formula  symmetry  case  method  result
gallium niobate  I-4  uniaxial [110] strain of -1%  PBEsol+DMFT  largest local d moment surviving at long times in the paramagnet 0.000 μ_B; largest instantaneous d-shell magnetic moment 1.389 μ_B
molybdenum ditelluride  P-6m2  -  PBEsol+DMFT  largest local d moment surviving at long times in the paramagnet 0.000 μ_B; largest instantaneous d-shell magnetic moment 1.785 μ_B
Ti3Ni2Au3  P-62m  -  PBEsol+DMFT  largest local d moment surviving at long times in the paramagnet 0.213 μ_B; largest instantaneous d-shell magnetic moment 1.648 μ_B; m*/m_band 1.226
L12 Fe3Ga  -  -  PBEsol+DMFT  largest local d moment surviving at long times in the paramagnet 1.786 μ_B; largest instantaneous d-shell magnetic moment 2.326 μ_B